When Mn5B6 [Cmmm, No. 65] is calculated with r2SCAN, the magnetic moment is 1.03 μB per atom.
We ran r2SCAN on Ta6Fe7 [R-3m, No. 166] and found that its magnetic moment is 0.00 μB per atom.
When Rb2SnTe5 [I4/mcm] is calculated with r²SCAN+rVV10, the magnetic moment is 0.00 μB per atom.
When K4Mg3H10 [I4/mmm] is calculated with r2SCAN, the magnetic moment is 0.00 μB per atom.
When La3Th3Si4 [Amm2, No. 38] is calculated with r2SCAN, the magnetic moment is 0.00 μB per atom.
We ran r²SCAN+rVV10 on spinel Y2MgS4 [Fd-3m, No. 227] and found that its magnetic moment is 0.00 μB per atom.
When MoZnAl2 [I4/mmm, No. 139] is calculated with r2SCAN, the magnetic moment is 0.00 μB per atom.
We ran PBEsol on BaMo6S8 Chevrel phase and found that its magnetic moment is 0.00 μB per atom.